Computed values

[DFT-PBEsol] SrSc2NbO6 in R32, pressurized to 3 GPa: volume = 12.2 Å³/atom
[DFT-PBE] CeB5C in P4mm: magnetic moment = 0.04 μB/atom
[DFT-PBEsol] rutile MgF2 in P42/mnm, -4.5% uniaxial strain along [100]: energy relative to the unstrained cell = 5.315 meV/atom, uniaxial stress, positive in tension = -3.164 GPa
[MACE-MPA-0 (machine-learned potential)] CdGeSi2O7 in C2: lowest optical phonon at the zone centre (negative if imaginary) = 34.56 cm⁻¹
[DFT (r2SCAN)] WMoGe2Si2 in Amm2, +3% isotropic strain within the (001) plane: volume = 14.9 Å³/atom
[SevenNet-0+D3(BJ) (machine-learned potential)] LaScBi2O6 in R3: formation energy = -2.43 eV/atom
[DFT-PBEsol] SiGe5N8 in Pm (remark: doubtful): formation energy = -0.38 eV/atom
[SCAN] VPtSe4 in P2/m, pressurized to 6 GPa: density of states within about 0.2 eV of the Fermi level = 0.450 states/eV per atom, spin polarisation near the Fermi level = 44.40 %, largest spin moment on one atom = 1.602 μB
[DFT-PBEsol] PtPdTe2Se2 in P3m1, +3% [11-20] uniaxial strain: volume = 21.8 Å³/atom
[PBE+D3(BJ)] TaMoS2Se2 in P3m1: density of states at the Fermi level = 0.493 states/eV per atom
[PET-OMat-S (machine-learned potential)] Ta3NbN4O4 in Cm: shear modulus (Hill average) = 67.70 GPa, Young's modulus (Hill average) = 184.3 GPa, Poisson's ratio (Hill average) = 0.361, longitudinal speed of sound in a polycrystal = 6.407 km/s, transverse speed of sound in a polycrystal = 2.990 km/s, elastic Debye temperature = 417.8 K
[RPBE] Pb2HgSTe2 in P3m1: volume = 42.2 Å³/atom
[DFT-PBEsol] LiLuO2 in R-3m: lowest optical phonon at the zone centre (negative if imaginary) = 115.1 cm⁻¹, mean electronic relative permittivity = 4.047, long-wavelength refractive index (mean over directions) = 2.012, birefringence (extraordinary less ordinary index) = -0.233
[SevenNet-0 (machine-learned potential)] Ag3BSe3 in R-3c (remark: doubtful: it relaxed to a cell whose proportions differ from the given one's by over 8%): volume = 24.5 Å³/atom
[PET-MAD-S 1.6 (machine-learned potential)] Hf2CN in R-3m, +3% biaxial strain in the (11-20) plane: volume = 12.6 Å³/atom
[DFT-PBEsol] FePt2Ni9 in P4/mmm: density of states within about 0.4 eV of the Fermi level = 1.290 states/eV per atom, spin polarisation near the Fermi level = -56.14 %, largest spin moment on one atom = 2.954 μB